First-principles data

compound & space group & case & functional & mean distance to the nearest neighbour [Å] & shortest distance from P to its first shell of neighbours [Å] & longest distance from P to its first shell of neighbours [Å] \\
\hline
K4HgP2 & R-3m & +1% biaxial strain in the (11-20) plane, other dimensions held & r²SCAN & 2.931 & 2.402 & 2.402 \\